{"formula": "SrSnSiS4", "sg": "P21/m", "case": "holes", "xc": "r²SCAN with spin–orbit coupling", "peak relaxation-time-normalized power factor at 300 K with S at least 100 μV K⁻¹ in absolute value [×10¹⁰ W/(m K² s)]": 9.8}
{"formula": "CaO2", "sg": "C2/c", "case": "holes", "xc": "r²SCAN with spin–orbit coupling", "(S²σ/τ)_max at T = 300 K [×10¹⁰ W/(m K² s)]": 24, "(S²σ/τ)_max at T = 600 K [×10¹⁰ W/(m K² s)]": 38, "(S²σ/τ)_max at T = 900 K [×10¹⁰ W/(m K² s)]": 42}